DFT results

According to HSE06, a neutral Ti-site vacancy (site 3 of 3) in Ti₃GaC [Cmmm, No. 65] (30-atom cell) has a density of states within about 0.4 eV of the Fermi level of 0.458 states/eV per atom.
According to HSE06, Zn-site Ga (8-fold site) in Ca₄Zn₃Sn [R-3m, No. 166] (1 in 12) has a substitution energy of -0.68 eV.
At the EAM (force field) level, Pd20Ag3Au [I4/mmm] shows a transverse speed of sound in a polycrystal of 1.922 km/s and an elastic Debye temperature of 261.7 K.
According to HSE06, polonium(IV) oxide (PoO₂) [Fm-3m, No. 225] has a computed widest gap near the Fermi level of 2.583 eV and a computed gap between filled and empty levels of 2.583 eV.
According to HSE06, a (0001) film of BaPb3 (about 14 Å thick, with In for the outermost Pb) has a work function of 3.10 eV.
According to HSE06, Mn substituting for Zn in Cu2ZnGeTe4 [I-4] (1 in 4) has a substitution energy of -0.09 eV.
According to PET-OMAD-S (machine-learned potential), Hf₅N₄ [I4/m, No. 87] has a formation energy of -1.77 eV per atom.
According to HLE16, S-site Sb (site 2 of 5) in ordered HfSnS₂.₅Se₁.₅ [Pm, No. 6] (1 in 10) (remark: doubtful: the moment doesn't fit the electron count, so bands are partly filled on this k-mesh) has a net spin moment of the cell of 0.553 μB and a largest spin moment on one atom of 0.182 μB.
According to WC, an AuGaSe₂(1 0 1) slab [I-42m, No. 121] (10.3 Å film) (remark: doubtful: it includes the strain energy of another functional's geometry) has a surface energy of 0.33 J/m².
At the optB88-vdW level, a neutral Zn-site vacancy (4-fold site) in ordered ZnGe₀.₅Si₀.₅N₂ [Pm, No. 6] (32-atom cell, from the pure elements) (remark: doubtful: it includes the strain energy of another functional's geometry) shows a formation energy of 4.00 eV.
According to WC, ordered In₀.₅Ga₀.₅AlO₃ [C2/c, No. 15] has a computed smallest direct gap of 1.849 eV.
At the r2SCAN+rVV10 level, Ba₃NiN₂O [P4/mmm, No. 123] shows a largest spin moment on one atom of 1.075 μB.
According to HSE06, a LuTeH(11-20) slab [P-6m2, No. 187] (7.7 Å film) has a surface energy of 0.70 J/m².
According to rev-vdW-DF2, a WRh(1 0 0) slab [Pmma, No. 51] (13.2 Å film) (remark: doubtful: it includes the strain energy of another functional's geometry) has a surface energy of 2.85 J/m².
At the HSE06 level, the (010) surface of CsRb4F5 [C2/m] (4.0 Å film) shows a computed smallest direct gap of 6.162 eV.
According to HISS, the (10-11) surface of W7Cr6 [R-3m] (12.4 Å film) has a work function of 4.58 eV.
According to PBEsol, K substituting for Sr in SrZn2Al6 [P4/mmm] (1 in 4) has a density of states within about 0.4 eV of the Fermi level of 0.415 states/eV per atom.
According to r2SCAN, a Ti₃Ge(1 1 0) slab [Cmcm, No. 63] (10.0 Å film) has a work function of 3.53 eV.
According to vdW-DF-C09, Sr-site Ba in Sr₂Pd₆BSi [R-3m, No. 166] (1 in 8) (remark: doubtful: it includes the strain energy of another functional's geometry) has a substitution energy of 0.26 eV.
At the r2SCAN level, the (10-10) surface of CaCu2Si [R-3m] (7.1 Å film) shows a surface energy of 1.40 J/m².
According to HSE06, a (100) slab of Zr₂Nb (about 8 Å thick, with Mo for the outermost Nb) has a density of states within about 0.2 eV of the Fermi level of 0.780 states/eV per atom.
At the PBEsol level, a (100) film of Mo2RuNi (about 8 Å thick ({110} on the underlying tetragonal axes), with Pt for the outermost Ni) shows a work function of 4.75 eV.
At the TASK level, Cd substituting for Nb (3-fold site) in Ba5Nb4O15 [P-3m1] (1 in 4) shows a net spin moment of the cell of 3.006 μB and a largest spin moment on one atom of 0.877 μB.
According to r2SCAN, a Sr₃Mg₂Zn₇(1 0 0) slab [C2/m, No. 12] (9.3 Å film) has a work function of 3.03 eV.